With QSGW with the vertex, we obtain for diamond cubic Si in Fd-3m (at the r²SCAN equilibrium geometry) a calculated smallest direct gap of 3.36 eV. When it is measured, the smallest direct gap is 3.3 eV (298 K).

Calculations on karrooite (MgTi2O5) in Cmcm with r2SCAN+rVV10 yield a calculated band gap of 3.27 eV. Measurements on it find a band gap of 3.4 eV (pseudobrookite).